Calculated properties

| compound | symmetry | system | theory | remark | A_iso(²⁹Si) [MHz] | ²⁹Si anisotropic hyperfine parameter b (with A∥ = a + 2b) [MHz] |
|---|---|---|---|---|---|---|
| 4H-SiC | - | Cl incorporated on the C sublattice adjacent to vanadium incorporated on the Si sublattice, 4H polytype, charge +1, spin 3/2, on the quasi-cubic site of C and the quasi-cubic site of Si, about Cs symmetry, nucleus: Si with 3 C at 1.83 to 1.84 Å, 1 Cl at 2.55 Å and 2 Si at 2.61 to 2.63 Å, 4.05 Å from the atom with the most spin | HSE06 hybrid DFT | the isotropic part lacks core polarization | -41.9 | -17.4 |
| diamond cubic Si | Fd-3m | Au on Si's site next to interstitial Li, charge -1, spin 1/2, about C1 symmetry, nucleus: Si with 3 Si at 2.34 to 2.37 Å, 1 Au at 2.44 Å and 1 Li at 2.71 Å, with the most spin | PBEsol on HSE06 geometries | the isotropic part lacks core polarization | -120 | -23.0 |